Calculated properties

Formula  Symmetry  Case  Functional  Remark  Result
tetragonal CsIn₄Br₅  I4/m  -  r²SCAN  -  calculated E_gap 2.3 eV
Cd6Se2TeS3  P1  -  PBEsol  doubtful  mean electronic dielectric constant ε_∞ 7.584; n_∞ (orientational average) 2.754
orthorhombic CrReFeAl  Pmmm  -  AM05  -  DOS near E_F (about ±0.4 eV) 1.015 states/eV per atom
Pd2SiGeS8  P-1  -  SCAN+rVV10  -  formation energy per atom -0.5 eV atom⁻¹
monoclinic HgTeSeS  C2/m  -  HLE16  -  m_h* (harmonic average over directions) 0.682 m_e
trigonal Hf₂TiS₆  P3̄m1  -2% biaxial strain in the (0001) plane  r2SCAN+D3(BJ)  -  volume per atom 21 Å³ per atom
Hf2PdTe6  R-3  -  LDA  -  DOS near E_F (about ±0.4 eV) 0.530 states/eV per atom
Zr2PbO2  I4/mmm  -  LDA (VWN)  -  calculated E_gap 0.0 eV